Computed values

Q: What does mTASK give for Mo$_4$BSi (P4/mcc, no. 124)?
A: The mean density of states in a window of roughly ±0.4 eV centred on E$_F$ is 0.623 states/eV per atom.

Q: What does GGA-PBEsol give for cubic Laves phase TaCo$_2$?
A: The mean density of states in a window of roughly ±0.4 eV centred on E$_F$ is 1.396 states/eV per atom, the spin polarization near E$_F$ is -10.28 % and the maximum atom-resolved spin moment is 0.300 μ_B.

Q: What does LDA give for the (010) surface of YAsS (Pnma) (7.5 Å film)?
A: The VBM depth below vacuum is 5.02 eV.

Task: estimate the GGA-PBEsol result for the (0001) surface of MgMn$_2$F$_6$ (R$\bar{3}$, no. 148) (15.2 Å thick film) (remark: doubtful: the cell's symmetry or starting geometry may have kept it from a lower structure).
Answer: electron affinity χ 4.29 eV